Computed values

Li6PO5Br (F-43m)
functional: r2SCAN+D4
lowest optical phonon frequency at Γ (imaginary shown as negative): 86.55 cm^-1
average ε∞: 2.741
direction-averaged n(0): 1.656
birefringence (ne − no): 0.000